Calculated properties

r2SCAN+rVV10 predicts that orthorhombic CdSnO₂ in Imma, no. 74 (remark: doubtful) has a hole mass (harmonic mean over directions) of 0.429 m_e.
PBE gives rhombohedral Y₃AlO₆ in R3, no. 146 (in the unit cell of In₃AlO₆) (remark: doubtful) a hole mass (harmonic mean over directions) of 2.304 m_e.
PBEsol gives ScGaN2 in P3m1 (remark: doubtful) a hole mass (harmonic mean over directions) of 0.715 m_e.
r2SCAN predicts that pyrochlore lead pyrotantalate (at a pressure of 12 GPa) has a hole mass (harmonic mean over directions) of 1.959 m_e.
PBEsol predicts that rhombohedral BaAl₂SnO₆ in R32, no. 155 (remark: doubtful: the gap is so narrow that the bands may be inverted) has a hole mass (harmonic mean over directions) of 1.097 m_e.
r2SCAN gives Ta2O5 in Cm (+1.6% uniaxial strain along [001]) a hole mass (harmonic mean over directions) of 2.280 m_e.
PBE gives tetragonal LaYAl₂O₆ in I4̄2m, no. 121 (+1.5% (001) biaxial strain) (remark: doubtful) a hole mass (harmonic mean over directions) of 2.304 m_e.
LDA gives orthorhombic Mg₆Zn₂Te₇Se in Imm2, no. 44 (-0.75% (001) biaxial strain) a hole mass (harmonic mean over directions) of 0.276 m_e.
PBE predicts that YScAlN3 in P3m1 (-0.8% uniaxial strain along [1-100]) has a hole mass (harmonic mean over directions) of 0.430 m_e, an energy relative to the unstrained cell of 0.640 meV/atom and a uniaxial stress, positive in tension of -2.138 GPa.
PBEsol gives β-chromium orthophosphate (remark: not the ground state) a hole mass (harmonic mean over directions) of 2.189 m_e and a largest spin moment on one atom of 2.795 μB. Measurements on CrPO4 (Cmcm) find an ordered moment of 2.5 μB (β, CrVO4 type, for Cr, neutron diffraction).
r2SCAN predicts that PtGeO2 in P4mm (remark: doubtful) has a hole mass (harmonic mean over directions) of 1.188 m_e.
PBE gives O3-type sodium thiochromite a hole mass (harmonic mean over directions) of 2.238 m_e and a largest spin moment on one atom of 2.760 μB. Measurements on NaCrS2 (R-3m) find an ordered moment of 2.48 μB (for Cr, powder neutron diffraction).
mBJ predicts that trigonal CdPbTe₂ in P3m1, no. 156 (remark: doubtful) has a hole mass (harmonic mean over directions) of 0.569 m_e.
PBE+D3(BJ) gives SiO2 in Fd-3m (-1.2% uniaxial strain along [001]) (remark: doubtful) a hole mass (harmonic mean over directions) of 1.329 m_e.
PBE predicts that tetragonal zirconium(IV) oxide (ZrO₂) in P4₂/nmc, no. 137 (+3.38% shear, axes [110] and [001]) (remark: doubtful) has a hole mass (harmonic mean over directions) of 1.510 m_e.
LDA predicts that orthorhombic AlB₅N₆ in Amm2, no. 38 (remark: doubtful) has a hole mass (harmonic mean over directions) of 1.129 m_e.
PBEsol gives perovskite caesium cadmium fluoride (+2% (001) biaxial strain) (remark: doubtful) a hole mass (harmonic mean over directions) of 0.962 m_e.
optB88-vdW predicts that monoclinic SnPO₃ in C2/m, no. 12 (remark: doubtful) has a hole mass (harmonic mean over directions) of 1.240 m_e.
AM05 predicts that Zn3CdSn2O8 in Pm (-3.6% uniaxial strain along [001]) has a hole mass (harmonic mean over directions) of 1.350 m_e.
PBE+D3(BJ) gives a 2D form of Sb₂SSeI₂ (in-plane strain: -1.5%, biaxial) (remark: doubtful) a hole mass (harmonic mean over directions) of 2.012 m_e.
r2SCAN+rVV10 gives monoclinic ordered W₀.₂₅Mo₀.₇₅O₃ in Pm, no. 6 a hole mass (harmonic mean over directions) of 1.708 m_e.
r2SCAN gives monoclinic ordered CdSe₀.₇₅Te₀.₂₅ in Cm, no. 8 (+2.25% shear, axes [010] and [100]) a hole mass (harmonic mean over directions) of 0.228 m_e, an energy relative to the unstrained cell of 0.531 meV/atom and a shear stress of 0.245 GPa.
vdW-DF-C09 predicts that hexagonal In₂GaAlO₆ in P6̄m2, no. 187 has a hole mass (harmonic mean over directions) of 1.803 m_e.
revPBE gives rhombohedral Al4C3 in R-3m (+4.5% biaxial strain in the (0001) plane) a hole mass (harmonic mean over directions) of 0.659 m_e, an energy relative to the unstrained cell of 52.51 meV/atom and a mean in-plane stress, positive in tension of 14.67 GPa.
rVV10 predicts that trigonal MgGe₂HfO₅ in P3m1, no. 156 has a hole mass (harmonic mean over directions) of 4.433 m_e.
GLLB-SC predicts that CaTiO3 in Pm-3m (on the lattice of CaZrO3) (remark: doubtful) has a hole mass (harmonic mean over directions) of 1.652 m_e.
PBEsol predicts that rhombohedral Li₂TaNbO₆ in R3, no. 146 (-1.5% (112̄0) biaxial strain) has a hole mass (harmonic mean over directions) of 2.165 m_e, an energy relative to the unstrained cell of 4.522 meV/atom and a mean in-plane stress, positive in tension of -4.343 GPa.
SCAN gives orthorhombic Sr₃ZrSn₂O₉ in Cmmm, no. 65 a hole mass (harmonic mean over directions) of 1.160 m_e.
PBE+D3(BJ) gives anti-Ruddlesden-Popper Ca4Sb2O in I4/mmm (+0.8% biaxial strain in the (001) plane) a hole mass (harmonic mean over directions) of 0.258 m_e, an energy relative to the unstrained cell of 1.197 meV/atom and a mean in-plane stress, positive in tension of 0.934 GPa.
BLYP+D3(BJ) gives theta-Al2O3 in C2/m (+0.8% uniaxial strain along [010]) a hole mass (harmonic mean over directions) of 3.711 m_e.
PBEsol predicts that trigonal In₂Ga₃AlP₆ in P3m1, no. 156 has a hole mass (harmonic mean over directions) of 0.230 m_e, a shear modulus (Hill average) of 42.75 GPa, a Young's modulus (Hill average) of 108.3 GPa, an elastic constant C11 of 140.2 GPa and an elastic constant C12 of 48.00 GPa.
AM05 gives tetragonal ordered Na₂S₀.₅Se₀.₅ in P4/mmm, no. 123 ((001) biaxial strain, ε∥ = +2%, ε⊥ = 0) (remark: doubtful) a hole mass (harmonic mean over directions) of 0.872 m_e.